Calculated properties

r²SCAN run on orthorhombic Hg4CdS2Se3 (space group Imm2) finished: crystal density = 7.218 g/cm3, mean nearest-neighbour distance = 2.610 Å, unit cell dimension a = 4.297 Å, lattice constant b = 4.300 Å, unit cell dimension c = 30.27 Å, ⟨d⟩ from the Hg site to its 4 NNs = 2.636 Å
r²SCAN run on SrTaSb2 (space group R-3m) finished: crystal density = 7.554 g/cm3, mean nearest-neighbour distance = 2.959 Å, unit cell dimension a = 4.123 Å, unit cell dimension c = 22.94 Å, ⟨d⟩ from the Ta site to its 6 NNs = 2.855 Å